Task: estimate the DFT-PBEsol result for CrB-type CaSi (space group Cmcm) (remark: doubtful).
Answer: mean Fermi velocity 3.464 10⁵ m/s

Task: estimate the DFT-PBE result for hcp zinc metal (space group P63/mmc) (-2.4% biaxial strain in the (0001) plane) (remark: doubtful).
Answer: mean Fermi velocity 13.93 10⁵ m/s

Q: What does DFT-PBE give for hafnium(III) nitride (space group P63/mmc) (remark: doubtful)?
A: The mean Fermi velocity is 4.991 10⁵ m/s.

Q: What does DFT-PBEsol give for TiCoCu2 (space group P4mm)?
A: The mean Fermi velocity is 2.870 10⁵ m/s, the Drude plasma energy (mean over directions) is 3.529 eV, the Drude plasma energy (in the basal plane) is 4.067 eV, the Drude plasma energy (along c) is 2.066 eV, the resistivity times mean free path, ρλ (mean over directions) is 14.94 10⁻¹⁶ Ω m² and the resistivity times mean free path, ρλ (in the basal plane) is 11.22 10⁻¹⁶ Ω m².

Q: What does rSCAN give for B2 ZrZn (remark: doubtful)?
A: The mean Fermi velocity is 2.846 10⁵ m/s.

Task: estimate the WC result for ZnIn2 (space group Fm-3m) (remark: doubtful).
Answer: mean Fermi velocity 13.81 10⁵ m/s

Q: What does DFT-r2SCAN give for alpha-ditantalum carbide (space group P-3m1) (+1% uniaxial strain along [0001]) (remark: doubtful)?
A: The mean Fermi velocity is 4.463 10⁵ m/s.

Task: estimate the DFT (LDA) result for CsCl-type PdCu (+3% biaxial strain in the (110) plane, other dimensions held).
Answer: mean Fermi velocity 3.698 10⁵ m/s

Q: What does DFT-r2SCAN give for L12 Ni3Ge (space group Pm-3m) (+2.4% uniaxial strain along [111])?
A: The mean Fermi velocity is 1.677 10⁵ m/s, the Drude plasma energy (mean over directions) is 1.887 eV, the Drude plasma energy (in the basal plane) is 1.882 eV, the Drude plasma energy (along c) is 1.897 eV, the resistivity times mean free path, ρλ (mean over directions) is 23.95 10⁻¹⁶ Ω m² and the resistivity times mean free path, ρλ (in the basal plane) is 23.64 10⁻¹⁶ Ω m².

Task: estimate the DFT-PBE result for breithauptite (nickel monoantimonide) (remark: doubtful).
Answer: mean Fermi velocity 6.176 10⁵ m/s

Q: What does DFT-r2SCAN give for α-elemental gallium (remark: doubtful)?
A: The mean Fermi velocity is 8.264 10⁵ m/s.

Task: estimate the RPBE result for NiGa2 (space group P-3m1) (on the lattice of NiAl2) (remark: doubtful).
Answer: mean Fermi velocity 6.132 10⁵ m/s